When a neutral H self-interstitial in LiF2H (P6_3/mmc) (periodic cell with 32 atoms) is calculated with hybrid DFT (HSE06), the calculated width of the largest electronic gap close to EF is 5.148 eV, the calculated E_gap (HOMO-LUMO) is 5.148 eV, the cell spin magnetic moment is 1 μB and the largest local spin magnetic moment μ_spin is 0.398 μB.
When Al4Ga4P7As (R3m) is calculated with CAM-B3LYP, the calculated width of the largest electronic gap close to EF is 4.485 eV and the calculated E_gap (HOMO-LUMO) is 4.485 eV.
We ran DD-r2SCANH on a neutral Mg vacancy in Au2MgO4 (C2/c) (periodic cell with 28 atoms) and found that its calculated width of the largest electronic gap close to EF is 1.560 eV, its calculated E_gap (HOMO-LUMO) is 1.267 eV, its cell spin magnetic moment is 2 μB and its largest local spin magnetic moment μ_spin is 0.692 μB.
Experiment gives undoped SnCa2S4 (orthorhombic) a band gap of 2.32 eV. We ran HISS on a neutral Sn vacancy in SnCa2S4 (Pbam) (periodic cell with 28 atoms) (remark: doubtful) and found that its calculated width of the largest electronic gap close to EF is 0.372 eV.
When Se at the P position in ZnRbP (P-6m2) (sublattice concentration 1/12) is calculated with hybrid DFT (HSE06), the calculated width of the largest electronic gap close to EF is 1.402 eV and the calculated E_gap (HOMO-LUMO) is 0.000 eV.
We ran GW (G₀W₀@HSE06) on SrB2MnO6 (R-3) and found that its calculated width of the largest electronic gap close to EF is 4.569 eV and its calculated E_gap (HOMO-LUMO) is 4.569 eV.
In the lab, BaF2 (Fm-3m) shows a band gap of 10.5 eV. We ran HLE17 on cubic barium fluoride and found that its calculated width of the largest electronic gap close to EF is 8.865 eV and its calculated E_gap (HOMO-LUMO) is 8.865 eV.
We ran hybrid DFT (HSE06) on Ti2HfBa3O9 (P-3m1) and found that its calculated width of the largest electronic gap close to EF is 3.652 eV and its calculated E_gap (HOMO-LUMO) is 3.652 eV.